Simulation summary

[r²SCAN] Ga-Zn-O in the amorphous phase (Ga:Zn at. ratio 1:1), Ga atom (bonded to 4 O; 3.76 Å from the defect) at an O vacancy (charge 0; the missing O was bonded to 1 Ga and 2 Zn; nearest metals Ga at 1.5 Å, Zn at 1.6 Å, Zn at 1.7 Å, Zn at 3.5 Å and Zn at 3.6 Å) (remark: such values missed their lab check; a learned potential made the glass): ⁷¹Ga quadrupole coupling constant (C_Q) = 14.6 MHz, electric field gradient asymmetry parameter = 0.16
[r²SCAN+rVV10] zinc blende AlN with Li on 16.7% of the cation sites and P on 16.7% of the cation sites, stress-free, one quasi-random Al32Li8P8N48 cell: Bader charge of Al (average) = 2.49 e, Bader charge of P (average) = 3.45 e, Bader charge of Li (average) = 0.87 e, Bader charge of N (average) = -2.38 e
[r²SCAN+rVV10] bare p(2×2)-reconstructed Si₀.₅Ge₀.₅(100) with buckled dimers, etch step (*Ge)2(*SiF)GeF → (*Ge)2GeF2 + *Si (F moving from its neighbour; once the site has reacted with 1 F2), in-plane cell area of 1.22 nm² (remark: one random arrangement of the alloy; so low a frequency is only rough): lower limit on the imaginary-mode frequency νi at the saddle point = 123 cm⁻¹
[r²SCAN] monoclinic ZrO2 (P21/c), Be on Zr's site, net spin 1 μB at charge -1 and 0 μB at charge -2 (remark: it has rearranged away from the named sites; one charge is never the lowest (negative U); the host also self-traps holes; such energies were too low in their lab check): vertical optical ionization energy, hole to the valence band, initial charge state -1 = 1.53 eV
[HSE06+D3(BJ)] (V_S + F) complex near the h-BN/monolayer-MoS₂ interface, at a depth of 1.5 Å in single-layer MoS₂ from interface 1 (remark: one site in one model): M_tot (spin) for charge state +1 = 0.00 μB, shortest interatomic distance from the F atom to a bonded neighbour, Mo, charge state +1 = 2.200 Å, q_IAO(F), charge state +1 = -0.49 e
[r²SCAN on HSE06 geometries] beta-N₄Si₃ (P6₃/m, no. 176), Si_N–Mg_Si center, charge state -2, total spin 1/2, N site with CN = 3 (avg. N–Si 1.74 Å), point group ≈ Cs: spin population summed over all Mg atoms = 0.10 electrons, spin population summed over all N atoms = 0.29 electrons, spin population summed over all Si atoms = 0.60 electrons
[r²SCAN ΔSCF on HSE06 geometries] monoclinic HfO2(001) on amorphous SiO2, Hf atom (bonded to 1 H at 1.99 Å and 7 O at 2.07 to 2.39 Å; bonded to the added H; 4.2 Å into the monoclinic HfO2 from the interface) at interstitial H (charge -1; 4.5 Å into the monoclinic HfO2 from the interface) in a stack (remark: atoms' shifts narrowly missed their lab check; one small model of the interface; the frozen core made Hf's shifts 21% too large in test molecules): ΔEB(Hf 4f) relative to the same atom in the defect-free system = -0.51 eV
[r²SCAN] monoclinic HfO₂ (P2₁/c, no. 14), Zr_Hf–Ti_Hf center, defect charge of 0 (remark: such values missed their lab check): initial-state O 1s core-level binding energy shift relative to the pristine crystal for an atom 2.9 Å from the defect center (2nd highest value among 3 inequivalent site types at that distance) = 0.12 eV, initial-state O 1s core-level binding-energy shift relative to the perfect crystal (single atom 2.9 Å from the defect center, highest value among 3 inequivalent sites at that distance) = 0.18 eV, initial-state O 1s core-level shift ΔEB with respect to the perfect crystal for the atom at 3.2 Å from the defect centre = 0.01 eV, initial-state O 1s core-level shift ΔEB with respect to the perfect crystal for the atom at 3.7 Å from the defect centre = 0.02 eV, initial-state O 1s core-level shift ΔEB with respect to the perfect crystal for the atom at 3.8 Å from the defect centre = -0.10 eV, initial-state O 1s core-level shift ΔEB with respect to the perfect crystal for the atom at 4.0 Å from the defect centre = 0.00 eV